formula, symmetry, method, lowest ω_opt(Γ) (< 0 if imaginary) [cm⁻¹]
BaPtF6, R-3m, optPBE-vdW, -57.79